{"formula": "an extra Na atom in hydrogenated amorphous carbon (a-C:H) with 36% H", "case": "Fermi level at mid-gap", "xc": "r2SCAN+rVV10 on r2SCAN geometries", "remark": "not checked against measurements; the glass is a bond-switching model", "thermodynamically stable charge state [e]": 1}
{"formula": "amorphous HfSiO₄ with one added Ru atom", "case": "midgap Fermi level", "xc": "DD-PBE0 on r2SCAN geometries", "remark": "not checked against measurements; a learned potential made the glass", "thermodynamically stable charge state [e]": 2}
{"formula": "interstitial Cu in a-C:H (36 at.% H)", "case": "midgap Fermi level", "xc": "PBEsol on r2SCAN geometries", "remark": "not checked against measurements; the glass is a bond-switching model", "thermodynamically stable charge state [e]": 0.00}
{"formula": "Si (silicon)", "sg": "Fd3̄m, cubic", "case": "Rh substituting for Si at the 30° Shockley partial, Burgers vector 1/6⟨112⟩, line along ⟨110⟩, glide plane (111), core structure: glide set, with its core atoms paired along the line, one defect per 15.4 Å of line", "xc": "HSE06 on r2SCAN geometries", "remark": "not checked against measurements", "lowest-formation-energy charge state in the dislocation core, EF at midgap [e]": -1, "lowest-formation-energy charge state in the bulk crystal, EF at midgap [e]": 1, "(0/-1) transition level above the bulk valence band maximum for the defect at the dislocation core [eV]": 0.41, "bulk defect level (+1/0) above Ev [eV]": 0.59, "bulk defect level (0/-1) above Ev [eV]": 0.88}